Simulation summary

* MgSn₂Br₆ (#162), (101̄0) surface, 18.2 Å thick: DFT (LDA) E_vac − E_CBM 4.2 eV
* cubic GaP: DFT-r2SCAN E_form -0.5 eV per atom [observed: formation enthalpy = -102 kJ/mol (cubic)]
* ZrTaC₂ (#123): DFT-PBE (remark: doubtful) electronic DOS in a window of about ±0.4 eV centered on the Fermi energy 0.284 states/eV per atom
* ordered NbAs₀.₅P₀.₅ (#44), (010) surface, 3.4 Å thick: DFT-PBEsol valence band maximum below the vacuum level 4.9 eV
* Zn₆P₃I₂Br (#157): PET-OMAD-S (machine-learned potential) polycrystalline transverse sound velocity 1.672 km s⁻¹, Debye temperature from elastic constants 191.7 K
* Hf₄TiCrN₆ (#65): DFT-PBE net magnetization 0.2 μB/atom
* Mg2STe (Cm), (010) surface, 4.3 Å film: DFT-HSE06 valence band maximum below the vacuum level 6.6 eV
* Mg₃P₂ (#206), Ge atom occupying a P lattice site (site 2 of 2), 1-in-16 replacement: DFT-PBE net spin magnetization integrated over the cell 0.999 μB, largest single-site spin moment (m_max) 0.225 μB
* zinc blende AlP (#216), (110) surface, 5.8 Å thick: DFT-r2SCAN valence band maximum below the vacuum level 5.8 eV
* PdTe₂ (#164), (101̄0) surface, 7.1 Å thick: RPBE (remark: doubtful: it includes the strain energy of another functional's geometry) surface energy 0.1 J/m²
* InGaSeTe, neutral Se vacancy in a sheet, 36-atom cell: DFT-PBEsol (remark: doubtful) E_vac − E_CBM 4.6 eV
* CoNi₂Si₆ (#139), (100) surface, 5.7 Å thick: DFT-PBEsol work function 5.0 eV